CaPbZr2O6 (P4mm) was studied in DFT-PBEsol, where its electron band mass equals 0.49 mₑ.

monoclinic ordered WSe0.25S1.75 (No. 8) (ε_biax = -3% in the (100) plane) was studied in r2SCAN+D3(BJ) (remark: doubtful), where its electron band mass equals 0.45 mₑ.

Ca3AsPO8 (R3m) (+1% uniaxial strain along [11-20]) was studied in DFT-PBE, where its electron band mass equals 0.51 mₑ.

orthorhombic MoCrO6 (molybdenum chromium oxide) (No. 38) (ε_biax = -1.5% in the (001) plane) was studied in LAK, where its electron band mass equals 1.07 mₑ.

tetragonal ordered SnZr0.5Ti0.5O3 (No. 123) was studied in DFT-PBE (remark: doubtful), where its electron band mass equals 0.79 mₑ.

Within DFT-PBE, CuBiS2 (Pnma) (+3.6% biaxial strain in the (001) plane) (remark: doubtful: the gap is so narrow that the bands may be inverted) is found to have an electron band mass of 0.34 mₑ.

Within DFT (LDA), trigonal BaAlSiH (No. 156) (ε_biax = +0.5% in the (0001) plane) is found to have an electron band mass of 0.25 mₑ.

Within WC, cubic RbSnF3 (rubidium tin fluoride) (No. 221) is found to have an electron band mass of 0.37 mₑ.

Within DFT (LDA), 2H-tungsten diselenide (No. 194) ((0001) biaxial strain, ε∥ = +1.5%, ε⊥ = 0) is found to have an electron band mass of 0.50 mₑ.

cubic perovskite potassium lead tribromide (No. 221) was studied in BLYP, where its electron band mass equals 0.22 mₑ.

monoclinic BiPTa2O4Te4 (No. 8) was studied in DFT-PBEsol (remark: doubtful: the gap is so narrow that the bands may be inverted), where its electron band mass equals 0.24 mₑ.

Within MS2, triclinic Sr2CrN3 (strontium chromium nitride) (No. 2) (under 12 GPa pressure) (remark: doubtful) is found to have an electron band mass of 0.99 mₑ.

Pb6SeS5 (C2/m) was studied in DFT-PBEsol (remark: doubtful), where its electron band mass equals 0.13 mₑ.

monoclinic Sr2HfSnO6 (strontium hafnium tin oxide) (No. 12) was studied in mBJ, where its electron band mass equals 0.52 mₑ.

Within DFT-PBEsol, tetragonal TiWO5 (titanium tungsten oxide) (No. 107) (remark: doubtful) is found to have an electron band mass of 0.37 mₑ.

Within PW91, an ultrathin sheet of In3AlGa2Se6 (indium aluminum gallium selenide) (ε_biax = +4.8% in plane) is found to have an electron band mass of 0.18 mₑ.